Task: estimate the MGGAC result for a thin (100)-oriented layer of ScHfCu (approximately 8 Å thick, with Ni on the outermost Cu sites).
Answer: net magnetization 0.10 μB/atom

Q: What does MACE-MPA-0 (machine-learned potential) give for CoAg3Zn4 (P4/mmm)?
A: The compression modulus is 91 GPa.

Q: What does DFT-r2SCAN give for a (100)-oriented ScNi₂B₂C surface (I4/mmm, #139) (thickness t = 8.4 Å)?
A: The surface formation energy is 2.56 J/m².

Task: estimate the PET-OMat-S (machine-learned potential) result for a Li_Zn center in UNi₄Zn (F-43m, #216) (site fraction 1/4).
Answer: energy of substitution 0.31 eV

Task: estimate the optB86b-vdW result for a (010)-oriented Ge₂Bi₂Se₅ surface (Cm, #8) (thickness t = 11.5 Å).
Answer: calculated Eg^dir 0.916 eV

Task: estimate the r2SCAN+rVV10 result for a sheet of PtSe4.
Answer: calculated energy gap between occupied and unoccupied states 0.000 eV

Task: estimate the DFT-HSE06 result for InAu₃ (Fm-3m, #225) (remark: doubtful: it includes the strain energy of another functional's geometry).
Answer: formation enthalpy -0.12 eV/atom

Q: What does vdW-DF2 give for a (101)-oriented LaNi₄Zn₂ surface (I4/mmm, #139) (thickness t = 11.7 Å)?
A: The E_vac − EF is 4.79 eV.